Simulation summary

the reaction Ir(CH2CHCH2)3* + O* → Ir(CH2CHCH2)2(CH2CCH2)* + OH* on Ir(111) precovered with 7.4 O per nm² (1.61 nm² cell) was studied in rev-vdW-DF2 (remark: the barrier may be too low, as DFT didn't follow the whole path), where its C-H bond length in the transition state (breaking bond) equals 1.39 Å, its d$_{TS}$(H-O), forming bond equals 1.35 Å, its modulus of the imaginary harmonic frequency of the transition structure on a rigid slab equals 1256 cm-1, its total net Bader charge of the adsorbed species in the TS geometry equals -0.09 e and its zero-point energy contribution to the forward activation barrier equals -0.17 eV.